Simulation summary

According to MACE-MPA-0 (machine-learned potential), Mo on the Au site in blue gold (AuIn2) (substitution level 1/8) has a substitution energy of 2.4 eV.
According to r²SCAN+SOC, Au on the Nb site in A15 niobium-tin (substitution level 1/24) has a substitution energy of -0.1 eV.
At the DFT (PBEsol) level, Pt on the Ni site (site 1 of 2) in hexagonal HfTaNi6 (P-6m2, #187) (substitution level 1/18) shows a substitution energy of -0.6 eV.
According to PET-MAD-S 1.6 (machine-learned potential), Au on the Cu site (site 4 of 5) in orthorhombic Pt3AgCu8 (Pmmm, #47) (substitution level 1/32) has a substitution energy of 0.3 eV.
At the SOGGA level, Cl substituting for Te (site 4 of 4) in Hg3Zn5S4Te4 (Pm) (1 in 8) shows a substitution energy of 0.1 eV.
According to mBEEF, In on the Pt site in tetragonal diplatinum silicide (substitution level 1/16) (remark: doubtful: it includes the strain energy of another functional's geometry) has a substitution energy of 2.9 eV.
According to DFT (PBEsol), Li on the Si site (site 1 of 2) in monoclinic silica (SiO2) (C2/m, #12) (substitution level 1/12) (remark: doubtful: it relaxed to a cell whose proportions differ from the given one's by over 8%) has a substitution energy of 9.5 eV.
At the DFT (PBEsol) level, Mn substituting for Ta in C15 TaV2 (Fd-3m) (1 in 8) shows a substitution energy of 0.9 eV.
At the PET-MAD-S 1.6+D3(BJ) (machine-learned potential) level, Hf on the In site in orthorhombic indium monosulfide (InS) (Pnnm, #58) (substitution level 1/16) shows a substitution energy of -1.3 eV.
According to MACE-MPA-0 (machine-learned potential), Pt on the Sn site (6-fold site) in monoclinic tritin tetroxide (Sn3O4) (P21/c, #14) (substitution level 1/12) (remark: doubtful: it includes the strain energy of another functional's geometry) has a substitution energy of 3.9 eV.
At the HSE06 hybrid DFT level, Na on the Ca site (4-fold site) in orthorhombic Ca3SnF2 (Cmcm, #63) (substitution level 1/12) (remark: doubtful: it includes the strain energy of another functional's geometry) shows a substitution energy of 1.4 eV.
According to DFT (PBEsol), Ga on the Si site (site 4 of 8) in monoclinic SnGeSi4 (Pm, #6) (substitution level 1/16) (remark: doubtful) has a substitution energy of -0.2 eV.
At the MS-PBEl level, Co on the Hg site in zinc-blende mercury telluride (substitution level 1/16) (remark: doubtful: it includes the strain energy of another functional's geometry) shows a substitution energy of 0.5 eV.
According to BEEF-vdW, In on the Sn site in cubic Pd7Sn (Fm-3m, #225) (substitution level 1/4) has a substitution energy of 0.3 eV.
According to r2SCAN meta-GGA, Cd on the In site (9-fold site) in monoclinic Sr2In3 (C2/m, #12) (substitution level 1/18) has a substitution energy of 0.4 eV.
According to DFT (PBEsol), Mo on the Zr site in C15 ZrCr2 (substitution level 1/8) has a substitution energy of 0.4 eV.